Calculated properties

β-Si3N4(0001) with 6.0 Cl and 6.0 NH per nm², reaction MoCl5 → MoCl4(Cl)* + Cl* (in which the surface's Si-Cl bond parts, with what it took from the surface in brackets), 1.50 nm² cell
functional: r²SCAN+rVV10
Cl-Si distance at the transition state (a bond that the reaction forms): 2.72 Å
Si-Cl distance at the transition state (a bond that the reaction breaks): 2.94 Å
lower bound on the transition state's imaginary frequency: 122 cm-1
zero-point correction to the transition-state energy (relative to the separated reactants): 0.01 eV